* CsCl-type FeAl(110) surface, 4.1 Å film: GGA-PBE work function Φ 4.4 eV
* Mo, (001) film, about 8 Å thick, with Nb for the outermost Mo: MS2 work function Φ 3.9 eV
* B2 TiZn(110) surface [Pm-3m, cubic], 8.8 Å film: rSCAN work function Φ 4.8 eV
* orthorhombic ordered Mg0.5Zn0.5O(010) surface [Cmmm, orthorhombic], 11.6 Å film: GGA-PBE work function Φ 5.2 eV
* Fe3C, (100) film, about 8 Å thick, with Co for the outermost Fe: r²SCAN work function Φ 4.1 eV
* cubic Ni2ZnCu(110) surface [Fm-3m, cubic], 8.0 Å film: GGA-PBEsol work function Φ 4.9 eV
* Ti2SiGe [C2/m], (100) surface, 8.9 Å film: WC work function Φ 3.8 eV
* Pd2PtCo3O6 [C2/m], (100) surface, 19.0 Å film: r²SCAN work function Φ 5.4 eV
* cubic NbAl12(001) surface [Im-3, cubic], 3.8 Å film: GGA-PBEsol work function Φ 4.3 eV
* trigonal TiCuAl(11-20) surface [P3m1, trigonal], 5.6 Å film: rev-vdW-DF2 work function Φ 4.0 eV
* monoclinic Nb2W5(001) surface [C2/m, monoclinic], 15.7 Å film: GGA-PBEsol work function Φ 4.0 eV
* B2 FeRh [Pm-3m], (110) surface, 6.4 Å film: GGA-PBE work function Φ 4.8 eV
* CoFe, (110) film, about 8 Å thick, with Pt for the outermost Fe: rev-vdW-DF2 work function Φ 5.5 eV
* B1 ThSb(001) surface, 9.4 Å film: r²SCAN work function Φ 3.2 eV
* orthorhombic TiSi(100) surface [Cmmm, orthorhombic], 10.9 Å film: WC work function Φ 3.7 eV
* fcc Rh(001) surface, 20.9 Å film: GGA-PBEsol work function Φ 5.2 eV [experiment: Rh (Fm-3m): work function = 4.98 eV (thermionic emission)]
* NbMo2 [Fmmm], (100) surface, 8.0 Å film: r²SCAN work function Φ 3.9 eV
* C54-TiSi2(001) surface, 4.3 Å film: GGA-PBEsol work function Φ 4.1 eV [experiment: TiSi2 (Fddd): work function = 3.95 eV]
* rhombohedral LiCrSSe(11-20) surface [R3m, rhombohedral], 3.6 Å film: vdW-DF-cx work function Φ 4.7 eV
* rutile VO2(001) surface, 5.6 Å film: GGA-PBEsol work function Φ 4.8 eV [experiment: VO2 (P21/c): work function = 4.81 eV]
* GeBi2Te4, neutral antisite Ge on the Bi sublattice (site 1 of 2) in a sheet, 28-atom cell: GGA-PBEsol (remark: doubtful) work function Φ 5.2 eV
* Ta2PdS6 [C2/m], sheet, 2 layers: DFT-LDA work function Φ 5.8 eV
* TaMn [Cmmm], (100) surface, 11.1 Å film: DFT-LDA work function Φ 4.0 eV
* Sb2SeTe2, P substituting for Se in a sheet, 14.3% P: GGA-PBE (remark: doubtful: the k-mesh, or the interpolation on it, may be too coarse) work function Φ 4.9 eV